Simulation summary

Task: estimate the r2SCAN+rVV10 result for GaN(0001), with NH2 on three in four of the top Ga atoms and NH3 on the rest, after adsorbing 7.6 HCl per nm² (1.05 nm² cell) (remark: a rebuilt layer, which a real surface needn't reach; from a provisional projection; the polar slab has an unscreened field).
Answer: ICOHP(H-N), mean for added H bonded to 1 N -8.87 eV and average H–N ICOBI of added H atoms coordinated to 1 N 0.82

Task: estimate the r2SCAN+rVV10 result for a rearranged form of α-cristobalite SiO2(101) with NH2, after adsorbing 1.2 HF per nm² (1.63 nm² cell) (remark: from a provisional projection; the surface is metastable, as it has a lower form).
Answer: ICOHP(H-N), mean for added H bonded to 1 N -8.78 eV and average H–N ICOBI of added H atoms coordinated to 1 N 0.91